{"formula": "6H-Ta2Ba4O9", "sg": "P63/m, hexagonal", "case": "-2.4% uniaxial strain parallel to [1-100]", "xc": "r²SCAN", "ε(0)": 16}
{"formula": "Zn4BeTe5", "sg": "I-4, tetragonal", "xc": "PBEsol", "ε(0)": 11}